[ωB97M-V//ωB97X-D3(BJ)] gas-phase dissociation n-C3F7OCH3⁻ (in loosely held pieces) → CH3OCF2CFCF3⁻ + F, parent molecule: heptafluoropropyl methyl ether (remark: not checked against measurements): ΔE of dissociation at 0 K = 3.46 eV
[ωB97M-V//ωB97X-D3(BJ)] OH⁻ + SiF2 fragmentation channel of gas-phase SiF2(OH)⁻ (remark: not checked against measurements): ΔE of dissociation at 0 K = 3.66 eV